Calculated properties

We ran DD-RSH-CAM on an O vacancy defect in AlSiO3 [P-31m] and found that its double donor level (2+/+) above Ev is 3.12 eV, its double donor level (2+/+) below Ec is 5.65 eV, its donor level (+/0) above Ev is 3.54 eV, its donor level (+/0) below Ec is 5.23 eV, its acceptor level (0/−) above Ev is 7.19 eV and its acceptor level (0/−) below Ec is 1.58 eV.